DFT results

With DFT (LDA), we obtain for Cl substituting for Br in SbSBr in Pnma (1 in 8) a substitution energy of -0.1 eV.
With MACE-MPA-0 (machine-learned potential), we obtain for a S_N center in NbTa2N3 in P-6 (1 in 18) a substitution energy of 2.1 eV.
Calculations on an I_Se center in antifluorite Li2Se in Fm-3m (1 in 16) with DFT-PBE yield a substitution energy of 2.3 eV.
With DFT-PBEsol, we obtain for a B_Si center in ZnSiN2 in R3m (1 in 7) a substitution energy of 1.4 eV.
Calculations on Au substituting for Sn (site 2 of 2) in Pb2Sn4Se3Te3 in P2/m (1 in 8) with DFT-PBE (remark: doubtful: the cells may differ in a second way, such as a distortion that only some of them made, so their differences needn't come from the stated change) yield a substitution energy of 1.2 eV.
With DFT (LDA), we obtain for a Sn_Ti center (next to 6 N) in Nb2Ti2CN3 in Pmmm (1 in 8) (remark: doubtful: it includes the strain energy of another functional's geometry) a substitution energy of 6.5 eV.
Calculations on a Bi_S center in 2H-TaS2 (1 in 16) with optB88-vdW (remark: doubtful: it includes the strain energy of another functional's geometry) yield a substitution energy of 2.8 eV.
With LAK, we obtain for P substituting for S (next to 3 Mo) in ZrMoS4 in P-6m2 (1 in 16) (remark: doubtful: it includes the strain energy of another functional's geometry) a substitution energy of 1.5 eV.